Computed values

We ran rev-vdW-DF2 on Al(CH3CH(CH2)CH3)Cl2 adsorbed on Al/Rh-terminated RhAl(110) and found that its shortest Al–Rh bond length between adsorbate and surface is 2.45 Å, its shortest bond between an Al atom of the adsorbate and an Al atom of the surface is 2.98 Å, its shortest Cl–Al bond length between adsorbate and surface is 2.47 Å, its shortest Cl–Rh bond length between adsorbate and surface is 2.60 Å, its internal Al-C bond length of the adsorbate is 1.98 Å and its C-C bond length of the adsorbed species is 1.53 Å.